Formula & Symmetry & Case & Functional & Remark & Result \\
\hline
pyrite-type Ir$_3$Te$_8$ & R$\bar{3}$ & - & r²SCAN+SOC & - & average DOS within approximately ±0.4 eV of the Fermi level 0.330 states/eV per atom \\
Ta$_3$MoS$_7$Se & R3m & neutral V$_\text{S}$ (site 4 of 7), 36-atom cell & OFR2 & - & average DOS within approximately ±0.4 eV of the Fermi level 0.471 states/eV per atom \\
SrPd & P2$_1$/m & - & revTPSS & - & average DOS within approximately ±0.4 eV of the Fermi level 0.361 states/eV per atom \\
NaIrPb2O6 & R3 & neutral Na vacancy, 40-atom cell & rMS-RPBEl & - & average DOS within approximately ±0.4 eV of the Fermi level 0.404 states/eV per atom \\
PtCu$_6$ & R$\bar{3}$m & - & HISS & - & average DOS within approximately ±0.4 eV of the Fermi level 0.211 states/eV per atom \\
Ti2V2GeSi & P4mm & W substituting for V, 1 in 8 & r2SCAN meta-GGA & - & average DOS within approximately ±0.4 eV of the Fermi level 0.534 states/eV per atom \\
InSb-IV & Cmcm & Ag$_\text{In}$ (site 2 of 2), 1 in 12 & r2SCAN meta-GGA & doubtful: this method may have relaxed the cell to another structure than the given one & average DOS within approximately ±0.4 eV of the Fermi level 0.364 states/eV per atom \\
Ta$_3$InB$_2$ & P6$_3$/mmc & - & r²SCAN+rVV10 & - & average DOS within approximately ±0.4 eV of the Fermi level 0.277 states/eV per atom \\
Pd$_9$GaSn$_2$ & I4mm & neutral V$_\text{Sn}$ (site 2 of 2), 24-atom cell & HSE06 hybrid DFT & - & average DOS within approximately ±0.4 eV of the Fermi level 0.439 states/eV per atom \\
rock-salt ScSe & Fm-3m & Nb substituting for Sc, 1 in 16 & BEEF-vdW & - & average DOS within approximately ±0.4 eV of the Fermi level 0.685 states/eV per atom \\
Co$_3$Pd$_2$Ni$_3$ & P3m1 & Fe$_\text{Ni}$ (site 2 of 3), 16.7% Fe & HSE06 hybrid DFT & doubtful: the cell isn't fully relaxed & average DOS within approximately ±0.4 eV of the Fermi level 0.453 states/eV per atom; spin polarisation in the vicinity of the Fermi level -46.52 %; net spin magnetisation per cell 20.55 μ_B; highest spin magnetic moment among all atomic sites 3.405 μ_B \\
Sc$_3$RhGa$_2$ & P4/mmm & neutral Sc$_\text{Rh}$, 24-atom cell & r²SCAN+SOC & - & average DOS within approximately ±0.4 eV of the Fermi level 0.612 states/eV per atom \\
Nb$_2$Ni$_7$ & C2/m & niobium-site vanadium, 12.5% V & r2SCAN meta-GGA & - & average DOS within approximately ±0.4 eV of the Fermi level 0.883 states/eV per atom \\
CoNi3B4 & Cm & - & r2SCAN meta-GGA & - & average DOS within approximately ±0.4 eV of the Fermi level 0.365 states/eV per atom; E$_{mix}$ (ref. CoB and NiB, both Cmcm) -1.329 meV/atom \\
La$_3$Y$_2$Sn$_3$ & P6$_3$/mcm & neutral Y$_\text{i}$, 32-atom cell & r2SCAN meta-GGA & - & average DOS within approximately ±0.4 eV of the Fermi level 0.869 states/eV per atom \\
CrAu$_3$ & I4/mmm & - & r²SCAN+rVV10 & - & average DOS within approximately ±0.4 eV of the Fermi level 0.274 states/eV per atom; highest spin magnetic moment among all atomic sites 3.916 μ_B \\